Calculated properties

r2SCAN predicts that O-vacancy defect near the interface between Si4O5N2 and Si(001) (4.7 Å into the amorphous Si4O5N2 from interface 1, total charge 0, reaction: among the atoms of Si-Si + HF, a step that breaks F-H and forms Si-H and Si-F) (remark: one path at one site in one model; the start is hardly a minimum; may include a change elsewhere in the stack; the reactants have a lower arrangement; not checked against measurements) has an EIS relative to neutral site + HF(g) of 0.22 eV. r²SCAN+rVV10 gives the oxygen monovacancy in the near-interface region of HfO2/SiO2 on (001) Si0.75Ge0.25 under Si-matched in-plane strain (1.2 Å into the amorphous SiO2 from interface 1, the upper (001) face of Si0.75Ge0.25 against SiO2, total charge 0, reaction: Si-Si + HF → Si-F + H-Si) (remark: one path at one site in one model; may include a change elsewhere in the stack; not checked against measurements) an EIS relative to neutral site + HF(g) of -0.45 eV, a saddle-point energy relative to the neutral site and HF at infinite separation of 0.48 eV and a final-state energy, EFS, with the bare neutral site and HF in the gas phase as the energy zero of -2.73 eV.